Computed values

Calculations on a Na(Ca) center (site 1 of 3) in SrCa5O6 (C2/m) (1/15 substitution) with DFT-PBEsol yield a substitution energy of 4.55 eV. Calculations on a Rh(Au) center in body-centered cubic Au (1/32 substitution) with DFT-HSE06 yield a substitution energy of 0.61 eV.